First-principles data

1. Nb5 Si6 Ti5 [Amm2]: DFT-PBEsol average DOS within approximately ±0.4 eV of the Fermi level 0.786 states/eV per atom
2. Ge3 Si1 Sn3 [Cm]: SCAN average DOS within approximately ±0.4 eV of the Fermi level 0.061 states/eV per atom
3. Mn4GaGe [Cmcm]: DFT (r2SCAN) (remark: doubtful: the average over energy may be far from the value at the Fermi level itself, and can even change the other way) average DOS within approximately ±0.4 eV of the Fermi level 0.673 states/eV per atom
4. rock-salt TiC [Fm-3m], Lu substituting for Ti, 1 in 16: DFT-PBEsol average DOS within approximately ±0.4 eV of the Fermi level 0.169 states/eV per atom
5. Al3 Ir1 Nb1 Ta1 [P6_3mc]: DFT-PBEsol average DOS within approximately ±0.4 eV of the Fermi level 0.529 states/eV per atom, mixing energy relative to Ta2IrAl3 and Nb2IrAl3 in the P63/mmc structure 1.468 meV/atom
6. Br2 Cl2 Cs2 I2 Ta1 [Fmmm]: DFT (r2SCAN) (remark: doubtful: a missing or small moment may come from starting with too little spin, or none) average DOS within approximately ±0.4 eV of the Fermi level 0.714 states/eV per atom
7. FeGa [R-3m], Cu substituting for Fe (site 1 of 3), 1 in 13: vdW-DF2 average DOS within approximately ±0.4 eV of the Fermi level 0.766 states/eV per atom, spin polarization around the Fermi energy -33.47 %, cell spin magnetic moment 21.4 μ_B, max. atomic spin moment m_s 2.036 μ_B
8. Ga6 La1 Sc1 [P4/mmm]: r2SCAN+SOC average DOS within approximately ±0.4 eV of the Fermi level 0.415 states/eV per atom
9. Ti2RhCo5 [I4/mmm]: DFT (r2SCAN) average DOS within approximately ±0.4 eV of the Fermi level 1.151 states/eV per atom
10. C4 Mo1 N1 Ti4 [R-3m], W_{Mo} defect, substituted fraction x = 1/4: DFT-PBEsol average DOS within approximately ±0.4 eV of the Fermi level 0.327 states/eV per atom
11. Co2 Fe2 Mn1 Pt1 [P2/m]: r2SCAN-L average DOS within approximately ±0.4 eV of the Fermi level 0.716 states/eV per atom, spin polarization around the Fermi energy -56.95 %, max. atomic spin moment m_s 3.678 μ_B
12. Al1 Cu4 Sc1 [F-43m], Si_{Al} defect, substituted fraction x = 1/4: hybrid DFT (HSE06) average DOS within approximately ±0.4 eV of the Fermi level 0.221 states/eV per atom